DFT results

MGGAC run on Ca2LaBiO6 (C2/m) finished: mean electron mass = 0.61 m_e
MS-B86bl run on tetragonal CdHgSe4Zn2 (No. 111) finished: mean electron mass = 0.06 m_e
r2SCAN+rVV10 run on tetragonal BiIn2Ni4SbTi4 (No. 82) (remark: doubtful) finished: mean electron mass = 0.77 m_e
EV93 run on MgPb3S4 (P3m1) finished: mean electron mass = 0.63 m_e
HSE06+D3(BJ) run on monoclinic Br2I2Sn (No. 15) finished: mean electron mass = 0.75 m_e
LDA run on orthorhombic H4K3Pd2Rb (No. 38) finished: mean electron mass = 0.30 m_e
TASK run on rhombohedral Cr2NiO6Sn (No. 146) finished: mean electron mass = 1.64 m_e
HSE06 run on tetragonal Cu2GeMgTe4 (No. 121) (remark: doubtful) finished: mean electron mass = 0.30 m_e
PBEsol run on monoclinic CF2GeLa2N4 (No. 12) finished: mean electron mass = 0.82 m_e
LDA run on MgCdZn5Se7 (R3m) finished: mean electron mass = 0.10 m_e
HSE06 run on tetragonal AgAl2CuTe4 (No. 121) finished: mean electron mass = 0.15 m_e
mBJ run on BaRhSbO6 (P312) (remark: doubtful) finished: mean electron mass = 3.64 m_e
HSE06+D3(BJ) run on triclinic In6SSe2Te3 (No. 1) (remark: doubtful: it relaxed to a cell whose proportions differ from the given one's by over 8%) finished: mean electron mass = 0.18 m_e
HSE06 run on monoclinic Cs3In2LaS6 (No. 8) finished: mean electron mass = 0.31 m_e
PBEsol run on rhombohedral Al4P4SZn (No. 160) finished: mean electron mass = 0.35 m_e
r2SCAN run on orthorhombic MgSTe3Zn3 (No. 25) finished: mean electron mass = 0.17 m_e
LDA run on monoclinic BaGeSe4Sr (No. 6) finished: mean electron mass = 0.30 m_e
PBEsol run on CsHSe3 (P21) finished: mean electron mass = 0.70 m_e
HSE06 run on monoclinic Ag4Ge2STe5 (No. 8) finished: mean electron mass = 0.12 m_e
vdW-DF-cx run on Sr2TlInBr5Cl (P1) finished: mean electron mass = 1.28 m_e
TASK run on monoclinic manganese niobate (MnNb2O6) (No. 12) finished: mean electron mass = 1.37 m_e
r2SCAN+D3(BJ)-ATM run on monoclinic Al2MgSSe3 (No. 8) finished: mean electron mass = 0.29 m_e
r2SCAN run on rhombohedral GeSeSnTe (No. 160) finished: mean electron mass = 0.23 m_e
HISS run on Cd5SSe4 (R3m) finished: mean electron mass = 0.14 m_e